Relaxed structures from a DFT study of an In dangling bond (backed by two As and one O) near the interface of Al2O3 on In-terminated InAs(001)

They can include metastable forms and reference structures, such as a clean host or a free molecule. Learned potentials proposed many of the starting structures, and made any amorphous part.

A periodic cell (Al62As40HIn48O104, charge -1), relaxed in r2SCAN:
255
Lattice="12.2171 0 0 0 12.2171 0 -0.1269 -0.2775 28.9809" pbc="T T T"
In 0.666 2.244 -0.001
In 3.405 5.539 0.104
O 10.415 10.341 0.1
In 2.661 0.339 0.378
In 6.486 8.853 0.483
In 9.318 0 0.62
In 6.208 2.924 0.675
In 12.129 9.182 0.722
As 1.532 4.413 1.578
As 4.597 7.458 1.617
As 10.929 1.619 1.834
As 7.756 4.711 1.771
As 10.617 7.317 1.777
As 1.641 10.677 1.929
As 7.614 10.713 1.942
As 4.551 1.419 1.962
In 0.15 6.011 3.22
In 3.03 3.067 3.316
In 9.287 3.099 3.258
In 6.121 6.089 3.323
In 3.152 9.025 3.285
In 9.199 9.021 3.257
In 0.054 -0.021 3.409
In 6.121 -0.018 3.492
As 1.591 7.545 4.846
As 10.708 10.577 4.833
As 1.579 1.507 4.917
As 7.736 1.551 4.856
As 4.603 4.538 4.865
As 10.806 4.552 4.851
As 7.646 7.592 4.873
As 4.61 10.561 4.899
In 9.192 6.025 6.338
In -0.003 2.973 6.415
In 6.126 2.985 6.381
In 3.078 6.035 6.419
In 0.024 9.059 6.36
In 6.144 9.076 6.442
In 3.072 12.125 6.381
In 9.183 12.13 6.354
As 4.605 1.429 7.919
As 10.677 1.434 7.928
As 1.527 4.49 7.945
As 7.653 4.517 7.905
As 10.691 7.532 7.914
As 1.525 10.606 7.901
As 4.625 7.537 7.964
As 7.65 10.635 7.953
In 3.034 2.923 9.435
In 9.125 2.958 9.435
In 9.144 9.037 9.442
In 3.089 9.112 9.409
In -0.026 12.103 9.422
In 6.104 -0.078 9.496
In 6.121 5.973 9.492
In 12.153 5.955 9.462
As 1.558 7.51 10.838
As 1.47 1.414 10.981
As 7.611 1.483 11.03
As 4.578 4.395 10.988
As 7.635 7.508 11.022
As 4.54 10.635 11.026
As 10.674 10.575 10.951
As 10.627 4.413 11.056
In 0.065 9.018 12.346
In 2.996 5.96 12.391
In 9.141 -0.111 12.467
In 6.047 9.021 12.503
In 2.992 -0.035 12.551
In 12.127 2.826 12.571
In 6.04 2.914 12.637
In 9.141 5.989 12.601
As 4.414 7.502 13.93
As 10.859 7.515 13.893
As 7.514 10.674 13.937
As 1.464 4.443 13.971
As 1.431 10.58 13.982
As 10.671 1.231 14.196
As 4.475 1.394 14.221
As 7.489 4.528 14.194
In 9.183 9.116 15.153
In 8.756 2.56 15.374
In 3.184 3.279 15.537
In -0.001 5.937 15.521
In 2.923 9.115 15.531
H 8.209 7.674 15.596
In 5.744 5.974 15.652
In 11.99 11.646 15.725
In 5.872 11.852 15.712
O 7.175 1.306 16.019
O 4.723 10.069 16.145
O 10.97 9.878 16.268
O 4.008 4.997 16.536
O 10.88 5.111 16.752
O 6.373 7.527 16.941
O 1.372 6.686 16.998
O 1.158 0.043 17.239
O 3.753 7.684 17.169
Al 5.145 8.738 17.233
O 2.35 2.598 17.338
O 8.26 9.771 17.281
O 8.899 2.643 17.423
O 1.711 9.6 17.492
Al 3.013 6.079 17.601
O 9.699 7.697 17.604
Al 7.917 8.04 17.638
Al 9.757 5.917 17.731
Al 7.214 1.326 17.785
O 11.418 1.737 17.781
O 8.109 5.303 17.771
Al 0.89 1.659 17.923
Al 10.698 9.168 17.851
O 5.973 0.04 17.955
Al 1.295 8.045 18.138
Al 1.817 11.114 18.404
O 8.615 0.43 18.451
Al 8.619 10.921 18.542
Al 8.158 3.759 18.557
O 5.674 9.588 18.637
Al 9.94 1.728 18.701
O 6.668 2.764 18.734
O 10.382 10.634 18.802
O 11.954 8.428 18.914
O 3.386 11.441 18.948
Al 2.889 3.111 18.968
O 2.575 4.852 18.973
Al 5.063 11.203 19.014
O 2.375 7.325 19.33
O 7.527 7.649 19.363
O 5.486 5.098 19.459
O 9.942 5.844 19.482
O 1.545 2.102 19.586
O 9.133 3.011 19.854
O 0.735 11.485 19.895
Al 6.319 6.476 19.968
O 7.995 10.172 19.965
O 4.176 2.611 20.096
Al 5.748 3.503 20.069
Al 6.519 9.134 20.238
Al 11.14 11.485 20.152
O 10.557 0.908 20.299
O 0.169 6.153 20.335
O 11.489 3.365 20.406
Al 1.885 5.669 20.443
O 5.217 7.801 20.393
Al 11.07 5.006 20.525
Al 11.595 7.8 20.569
Al 3.505 7.88 20.563
O 5.501 10.751 20.791
Al 9.005 6.581 20.85
Al 0.754 2.763 21.021
O 9.852 8.119 20.976
Al 10.018 2.365 21.341
O 7.406 6.056 21.316
O 2.924 9.382 21.255
Al 1.483 -0.115 21.437
Al 8.88 9.704 21.448
O 3.05 6.479 21.528
O 10.56 10.497 21.515
O 3.236 0.04 21.649
O 6.635 3.566 21.602
O 1.625 4.2 21.578
O 5.84 1.062 21.669
Al 4.141 1.621 21.662
O 10.048 5.466 21.872
Al 4.037 10.61 21.949
O 0.27 8.242 21.963
O 7.319 8.776 21.976
O 0.779 1.362 22.082
O 8.691 1.665 22.332
O 8.217 11.15 22.336
Al 6.531 11.721 22.272
O 0.8 10.885 22.499
Al 6.988 2.152 22.631
Al 1.623 9.28 22.557
Al 7.023 5.108 22.776
O 3.692 2.708 22.918
O 10.946 2.928 22.852
O 5.216 5.151 23.044
Al 3.974 6.401 23.012
Al 11.36 10.717 23.095
O 4.811 7.897 23.217
O 5.307 10.895 23.2
Al 8.914 0.193 23.42
Al 1.413 4.529 23.366
O 0.049 5.587 23.404
O 10.78 0.178 23.464
Al 6.527 8.143 23.456
Al 12.007 1.653 23.61
O 8.395 4.295 23.584
Al 10.402 4.922 23.585
O 2.977 10.296 23.612
O 7.093 0.567 23.779
Al -0.081 7.396 23.79
Al 4.669 3.706 23.929
O 1.739 8.119 23.867
O 2.762 5.516 24.053
O 7.195 6.59 24.053
O 11.406 9.281 24.128
O 6.17 2.776 24.163
O 0.941 3.12 24.312
O 10.353 6.667 24.319
Al 4.2 11.242 24.48
O 6.632 9.085 25.039
O 8.884 11.391 24.95
O 4.321 0.628 25.064
O 0.589 0.807 25.107
Al 2.657 9.065 25.077
Al 8.394 3.62 25.203
Al 6.419 1.274 25.328
O 10.169 4.031 25.276
O 4.419 4.502 25.582
Al 7.503 10.499 25.645
Al 3.289 5.881 25.747
O 0.181 7.425 25.7
Al 7.298 6.248 25.82
O 3.611 7.659 25.783
O 4.166 10.089 25.822
O 8.114 1.994 25.885
Al 1.174 2.339 25.882
Al 11.851 9.203 25.88
O 1.343 9.987 25.891
O 7.121 4.486 26.142
Al 10.444 6.795 26.063
Al 5.237 8.411 26.234
Al 0.687 11.638 26.244
O 6.373 11.742 26.189
O 11.326 10.882 26.307
Al 9.734 11.46 26.506
Al 3.973 1.348 26.639
O 5.548 2.168 26.713
O 2.667 2.411 26.692
O 8.847 6.308 26.68
O 5.967 6.906 26.684
Al 5.56 3.939 26.788
O 10.472 8.415 26.836
Al 10.877 3.986 26.887
O -0.023 2.868 27.089
O 2.234 5.669 27.136
O 8.496 10.26 27.099
Al 5.063 10.989 27.135
O 11.405 5.65 27.201
Al 0.717 6.625 27.23
O 9.73 0.556 27.619
Al 8.688 1.983 27.61
O 1.152 0.12 27.725
O 5.559 9.434 27.73
O 4.061 -0.007 27.805
O 9.495 3.549 27.877
Al 9.325 9.025 28.036
O 5.005 4.199 28.431
O 0.896 7.857 28.374
In 8.89 5.806 28.808
O 8.202 7.89 28.773
O 7.602 1.478 28.865

A periodic cell (Al62As40HIn48O104, net moment 1 μB), relaxed in r2SCAN:
255
Lattice="12.2171 0 0 0 12.2171 0 -0.1269 -0.2775 28.9809" pbc="T T T"
In 3.295 5.424 0.029
O 10.163 10.09 0.006
In 2.689 0.165 0.329
In 8.994 6.075 0.264
In 6.316 8.733 0.493
In 11.951 9.063 0.527
In 6.168 2.908 0.588
In 9.173 11.911 0.596
As 1.391 4.169 1.43
As 4.45 7.31 1.624
As 1.481 10.573 1.796
As 10.728 1.328 1.909
As 4.408 1.455 1.867
As 7.61 4.554 1.978
As 10.617 7.355 1.976
As 7.415 10.592 1.975
In 0.075 5.805 3.197
In 3.02 8.943 3.212
In 9.163 2.949 3.347
In 2.872 3.003 3.325
In 9.08 9.004 3.337
In 5.959 5.996 3.4
In 0.028 12.045 3.448
In 5.915 12.129 3.441
As 1.505 7.418 4.781
As 1.493 1.414 4.93
As 7.577 1.41 4.853
As 4.445 4.444 4.901
As 10.725 4.423 4.864
As 7.533 7.516 4.886
As 4.457 10.473 4.867
As 10.623 10.521 4.883
In 9.11 5.954 6.327
In 12.163 8.936 6.336
In 6.03 2.914 6.386
In 2.977 5.989 6.449
In 6.044 9.029 6.429
In 2.992 12.045 6.408
In 9.08 12.064 6.39
In 12.144 2.888 6.452
As 4.531 1.356 7.926
As 10.586 1.374 7.943
As 7.576 4.449 7.89
As 10.618 7.447 7.907
As 1.438 10.509 7.885
As 1.448 4.429 7.961
As 4.548 7.488 7.962
As 7.559 10.563 7.96
In 2.986 2.881 9.444
In 9.088 8.982 9.435
In 3.03 9.068 9.421
In 12.125 12.034 9.414
In 9.063 2.925 9.451
In 6.066 5.932 9.484
In 12.087 5.9 9.482
In 6.049 12.096 9.513
As 1.503 7.463 10.837
As 10.616 10.524 10.948
As 1.417 1.361 10.96
As 7.561 1.445 11.036
As 4.536 4.357 10.985
As 7.589 7.462 11.013
As 4.489 10.595 11.028
As 10.57 4.375 11.071
In 0.031 8.991 12.347
In 2.966 5.936 12.39
In 6.024 9 12.498
In 9.11 12.081 12.47
In 2.964 -0.051 12.551
In 12.103 2.797 12.567
In 6.016 2.899 12.646
In 9.107 5.975 12.613
As 4.389 7.489 13.917
As 10.834 7.497 13.901
As 7.493 10.65 13.938
As 1.444 4.419 13.967
As 1.413 10.56 13.969
As 10.654 1.212 14.187
As 4.455 1.38 14.219
As 7.466 4.523 14.198
In 9.208 9.144 15.164
In 8.774 2.579 15.374
In 3.185 3.282 15.53
In 0.009 5.939 15.524
In 2.933 9.128 15.522
In 5.736 5.995 15.647
H 8.235 7.702 15.655
In 12.011 11.661 15.721
In 5.886 11.871 15.719
O 7.196 1.321 16.011
O 4.732 10.082 16.131
O 10.995 9.896 16.269
O 4.008 5.006 16.519
O 10.891 5.114 16.753
O 6.379 7.54 16.941
O 1.385 6.706 16.995
O 1.178 0.07 17.227
O 3.767 7.7 17.154
Al 5.158 8.76 17.228
O 2.38 2.614 17.345
O 8.293 9.803 17.273
O 8.922 2.664 17.425
O 1.738 9.626 17.48
Al 3.029 6.095 17.586
O 9.742 7.724 17.603
Al 7.95 8.06 17.593
Al 9.792 5.945 17.738
Al 7.249 1.356 17.78
O 11.45 1.782 17.798
O 8.142 5.336 17.802
O 5.999 0.075 17.947
Al 0.919 1.681 17.931
Al 10.734 9.192 17.859
Al 1.327 8.071 18.133
Al 1.846 11.142 18.389
O 8.649 0.459 18.453
Al 8.659 10.951 18.535
Al 8.2 3.784 18.568
O 5.698 9.625 18.621
Al 9.971 1.754 18.712
O 6.708 2.792 18.738
O 10.421 10.664 18.807
O 11.995 8.461 18.921
O 3.413 11.474 18.936
Al 2.926 3.137 18.967
O 2.604 4.877 18.963
Al 5.091 11.238 19.004
O 2.412 7.36 19.325
O 7.565 7.704 19.329
O 5.51 5.133 19.441
O 10.003 5.884 19.483
O 1.584 2.128 19.598
O 9.188 3.046 19.863
Al 6.365 6.513 19.913
O 0.772 11.53 19.883
O 8.03 10.225 19.966
O 4.217 2.647 20.098
Al 5.785 3.545 20.057
Al 6.563 9.167 20.21
Al 11.18 11.518 20.157
O 10.602 0.943 20.312
O 0.22 6.188 20.347
Al 1.934 5.708 20.43
O 5.261 7.831 20.37
O 11.536 3.402 20.471
Al 11.119 5.048 20.536
Al 11.638 7.834 20.576
Al 3.55 7.921 20.552
Al 9.054 6.629 20.834
O 5.54 10.796 20.778
Al 0.82 2.804 21.036
O 9.893 8.17 20.964
O 2.973 9.428 21.249
O 7.453 6.089 21.263
Al 1.531 -0.054 21.413
Al 10.083 2.406 21.363
Al 8.923 9.745 21.442
O 3.089 6.52 21.515
O 10.603 10.545 21.533
O 3.286 0.095 21.631
O 6.68 3.597 21.588
O 1.704 4.236 21.578
O 5.913 1.099 21.669
Al 4.213 1.658 21.654
O 10.103 5.536 21.876
Al 4.082 10.664 21.937
O 0.305 8.286 21.975
O 7.352 8.817 21.951
O 0.828 1.409 22.104
Al 6.59 11.751 22.251
O 8.759 1.693 22.351
O 8.27 11.181 22.356
Al 1.662 9.346 22.53
O 0.845 10.943 22.471
Al 7.063 2.19 22.616
Al 7.076 5.161 22.729
O 3.818 2.718 22.948
O 10.984 2.98 22.919
O 5.272 5.186 23.011
Al 4.025 6.428 22.981
Al 11.421 10.777 23.105
O 4.827 7.936 23.188
O 5.357 10.947 23.186
Al 8.976 0.22 23.448
Al 1.488 4.585 23.359
O 0.119 5.625 23.416
Al 6.542 8.17 23.406
O 10.851 0.23 23.507
O 8.452 4.351 23.523
Al 12.07 1.704 23.643
Al 10.433 4.982 23.586
O 3.013 10.402 23.61
O 7.15 0.598 23.795
Al 0.008 7.444 23.795
Al 4.78 3.751 23.929
O 1.792 8.229 23.861
O 2.833 5.573 24.049
O 7.232 6.632 23.998
O 6.333 2.87 24.198
O 11.501 9.377 24.176
O 1.055 3.15 24.286
O 10.453 6.75 24.296
Al 4.257 11.328 24.459
O 6.599 9.098 24.988
O 8.943 11.374 24.957
O 4.48 0.707 25.066
Al 8.339 3.639 25.126
Al 2.692 9.174 25.078
O 0.668 0.881 25.216
Al 6.486 1.296 25.341
O 10.079 4.15 25.318
O 4.51 4.542 25.566
Al 7.507 10.495 25.551
Al 3.384 5.948 25.733
O 0.339 7.505 25.693
Al 7.341 6.406 25.788
O 3.588 7.745 25.791
O 4.224 10.161 25.787
O 8.175 2.023 25.901
Al 1.304 2.445 25.877
Al 11.996 9.279 25.903
Al 10.477 6.918 26.029
O 1.454 10.136 26.017
O 7.274 4.627 26.193
Al 5.225 8.444 26.191
O 6.453 11.755 26.226
O 11.409 10.931 26.398
Al 0.71 11.776 26.411
Al 9.738 11.236 26.547
Al 4.091 1.412 26.641
O 5.884 6.889 26.588
O 8.785 7.03 26.564
O 5.647 2.253 26.733
O 2.759 2.418 26.744
Al 10.897 4.038 26.849
Al 5.67 4.054 26.79
O 10.727 8.465 26.931
O 0.106 3.041 27.005
O 8.46 10.022 26.952
O 2.272 5.642 27.068
O 11.389 5.712 27.098
Al 5.119 10.994 27.122
Al 0.753 6.609 27.187
Al 8.733 1.836 27.607
O 4.043 -0.014 27.743
O 9.631 0.318 27.679
O 5.523 9.417 27.73
Al 9.143 8.64 27.807
O 0.978 0.357 27.99
O 9.929 3.093 27.98
O 5.025 4.242 28.419
O 0.961 7.637 28.523
O 7.566 1.468 28.836
In 11.923 2.028 28.829
O 8.052 7.773 28.939

A periodic cell (Al62As40HIn48O104, charge +1), relaxed in r2SCAN:
255
Lattice="12.2171 0 0 0 12.2171 0 -0.1269 -0.2775 28.9809" pbc="T T T"
In 3.282 5.426 0.01
O 10.113 10.071 0.032
In 2.702 0.145 0.329
In 6.108 2.807 0.423
In 11.962 9.125 0.397
In 6.283 8.741 0.48
In 9.129 11.938 0.557
In 8.929 6.227 0.725
As 1.404 4.148 1.418
As 4.441 7.298 1.608
As 1.481 10.556 1.773
As 10.727 1.302 1.889
As 4.419 1.436 1.86
As 7.543 4.432 1.921
As 10.766 7.447 2.032
As 7.418 10.579 1.958
In 0.124 5.744 3.222
In 3.018 8.932 3.2
In 9.194 2.922 3.337
In 2.891 2.995 3.315
In 5.959 5.993 3.374
In 9.085 9.044 3.361
In 0.045 12.038 3.43
In 5.924 12.108 3.438
As 7.585 1.403 4.831
As 1.519 7.406 4.776
As 1.507 1.405 4.912
As 4.471 4.431 4.88
As 10.721 4.413 4.856
As 7.548 7.498 4.857
As 4.454 10.462 4.852
As 10.651 10.526 4.885
In 9.115 5.95 6.332
In 12.176 8.921 6.345
In 6.045 2.901 6.387
In 12.156 2.874 6.441
In 3.001 5.979 6.442
In 6.048 9.015 6.409
In 2.998 12.037 6.405
In 9.088 12.065 6.388
As 4.539 1.349 7.914
As 10.597 1.369 7.932
As 1.46 4.421 7.939
As 7.584 4.441 7.883
As 10.624 7.439 7.902
As 1.447 10.503 7.877
As 7.562 10.552 7.936
As 4.562 7.481 7.951
In 2.993 2.875 9.439
In 9.092 8.98 9.431
In 3.04 9.061 9.418
In 12.132 12.026 9.413
In 9.072 2.917 9.45
In 6.073 5.924 9.485
In 12.102 5.891 9.476
In 6.058 12.086 9.505
As 1.512 7.457 10.829
As 1.423 1.357 10.95
As 10.621 10.519 10.941
As 7.567 1.437 11.024
As 4.54 4.352 10.978
As 7.595 7.459 11.004
As 4.497 10.589 11.018
As 10.58 4.37 11.06
In 0.037 8.983 12.343
In 2.973 5.932 12.391
In 2.969 -0.056 12.547
In 6.03 8.995 12.498
In 9.115 12.077 12.468
In 12.11 2.792 12.566
In 6.021 2.892 12.642
In 9.115 5.971 12.609
As 4.394 7.488 13.915
As 10.836 7.495 13.896
As 7.497 10.649 13.932
As 1.447 4.417 13.963
As 1.416 10.555 13.961
As 10.657 1.209 14.183
As 4.46 1.376 14.212
As 7.471 4.519 14.189
In 9.206 9.14 15.164
In 8.775 2.576 15.373
In 3.19 3.28 15.527
In 0.009 5.935 15.522
In 2.934 9.128 15.523
In 5.743 5.994 15.646
H 8.234 7.698 15.644
In 12.013 11.655 15.717
In 5.889 11.868 15.718
O 7.194 1.321 16.009
O 4.734 10.082 16.128
O 10.992 9.895 16.266
O 4.012 5.006 16.512
O 10.89 5.116 16.752
O 6.38 7.54 16.94
O 1.385 6.707 16.989
O 3.767 7.7 17.148
O 1.174 0.071 17.224
Al 5.159 8.76 17.226
O 2.381 2.615 17.34
O 8.285 9.803 17.273
O 8.916 2.666 17.422
O 1.735 9.628 17.477
Al 3.029 6.095 17.578
O 9.738 7.726 17.602
Al 7.947 8.06 17.598
Al 9.791 5.948 17.738
Al 7.245 1.358 17.78
O 11.447 1.787 17.798
O 8.14 5.341 17.8
O 5.996 0.075 17.945
Al 0.917 1.684 17.925
Al 10.731 9.194 17.858
Al 1.322 8.072 18.128
Al 1.841 11.143 18.389
O 8.645 0.462 18.453
Al 8.653 10.953 18.533
Al 8.195 3.787 18.564
O 5.688 9.622 18.625
Al 9.967 1.758 18.71
O 6.705 2.794 18.741
O 10.415 10.665 18.806
O 11.993 8.463 18.921
O 3.407 11.473 18.943
Al 2.927 3.139 18.962
O 2.604 4.88 18.959
Al 5.085 11.24 19.001
O 2.407 7.364 19.322
O 7.56 7.707 19.334
O 5.51 5.135 19.448
O 10.001 5.89 19.484
O 1.583 2.131 19.592
O 9.186 3.053 19.86
Al 6.361 6.516 19.92
O 0.767 11.532 19.884
O 8.024 10.229 19.967
O 4.214 2.651 20.101
Al 5.784 3.547 20.062
Al 6.559 9.17 20.212
Al 11.174 11.522 20.154
O 10.596 0.948 20.313
Al 1.934 5.711 20.426
O 0.218 6.19 20.35
O 5.258 7.835 20.384
O 11.531 3.404 20.481
Al 11.115 5.051 20.537
Al 3.545 7.928 20.545
Al 11.634 7.836 20.575
Al 9.051 6.633 20.835
O 5.537 10.803 20.779
Al 0.82 2.805 21.029
O 9.889 8.173 20.967
O 7.451 6.096 21.27
O 2.97 9.429 21.257
Al 1.523 -0.051 21.414
Al 10.077 2.412 21.36
Al 8.919 9.749 21.441
O 3.085 6.528 21.513
O 10.597 10.55 21.534
O 3.279 0.1 21.637
O 6.671 3.6 21.601
O 1.703 4.236 21.576
O 5.906 1.106 21.679
Al 4.207 1.663 21.655
O 10.098 5.536 21.878
Al 4.077 10.671 21.933
O 0.295 8.284 21.984
O 7.347 8.823 21.955
O 0.822 1.415 22.104
Al 6.585 11.755 22.245
O 8.753 1.698 22.349
O 8.264 11.185 22.359
Al 1.656 9.345 22.534
O 0.84 10.944 22.475
Al 7.058 2.195 22.627
Al 7.075 5.165 22.732
O 10.97 2.988 22.93
O 3.809 2.72 22.954
O 5.272 5.195 23.015
Al 4.025 6.434 22.975
Al 11.415 10.779 23.103
O 4.824 7.938 23.217
O 5.35 10.958 23.187
Al 8.974 0.228 23.441
Al 1.482 4.581 23.354
O 0.112 5.622 23.418
Al 6.543 8.174 23.41
O 10.848 0.234 23.509
O 8.442 4.347 23.53
Al 12.06 1.708 23.64
Al 10.433 4.974 23.584
O 3.006 10.407 23.618
O 7.15 0.608 23.803
Al -0.003 7.439 23.785
Al 4.773 3.759 23.924
O 1.778 8.234 23.874
O 2.826 5.576 24.04
O 7.238 6.639 24.011
O 6.318 2.873 24.222
O 11.487 9.381 24.183
O 1.043 3.155 24.298
O 10.447 6.746 24.305
Al 4.251 11.341 24.456
O 6.605 9.107 24.993
O 8.946 11.386 24.956
O 4.491 0.717 25.082
Al 8.337 3.65 25.136
Al 2.699 9.177 25.074
O 0.666 0.875 25.221
Al 6.484 1.3 25.349
O 10.075 4.159 25.328
Al 7.513 10.505 25.55
O 4.501 4.553 25.564
Al 3.364 5.952 25.72
O 0.317 7.487 25.697
Al 7.357 6.427 25.799
O 3.588 7.745 25.801
O 4.228 10.17 25.785
O 8.163 2.037 25.915
Al 1.282 2.443 25.885
Al 12.002 9.276 25.896
Al 10.496 6.92 26.038
O 1.457 10.126 26.025
O 7.283 4.647 26.209
Al 5.228 8.449 26.183
O 6.465 11.767 26.237
O 11.415 10.918 26.419
Al 0.715 11.769 26.411
Al 9.749 11.257 26.535
Al 4.076 1.427 26.643
O 5.904 6.908 26.609
O 8.802 7.061 26.58
O 5.642 2.268 26.784
O 2.738 2.425 26.756
Al 5.67 4.092 26.78
Al 10.87 4.043 26.87
O 0.056 3.006 27.015
O 10.759 8.461 26.98
O 8.476 10.03 26.951
O 2.255 5.625 27.054
O 11.37 5.711 27.14
Al 5.121 11.006 27.113
Al 0.745 6.594 27.191
Al 8.749 1.855 27.605
O 4.05 -0.002 27.745
O 9.687 0.355 27.658
O 5.529 9.43 27.724
Al 9.132 8.618 27.791
O 0.991 0.343 27.994
O 9.848 3.184 28.012
O 5.019 4.261 28.411
O 0.985 7.612 28.532
O 7.595 1.388 28.828
In 11.946 1.997 28.838
O 8.037 7.73 28.946
